amorphous InGaZnO4 of low density (5.24 g/cm³), O atom (of a hydroxyl; neighbours Ga at 1.84 Å (which has 4 O), Zn at 2.00 Å (4 O); H at 0.982 Å; 0.98 Å from the defect) at interstitial H (charge +1; as a hydroxyl; nearest metals Ga at 2.3 Å, Zn at 2.6 Å, Zn at 2.8 Å, Ga at 3.3 Å and In at 3.5 Å) / HSE06 ΔSCF on r2SCAN geometries (remark: a learned potential made the glass; without the cell's charged background, about 0.2 eV higher per unit of positive charge) / O 1s core-level binding energy shift relative to the O average in the defect-free film: 1.89 eV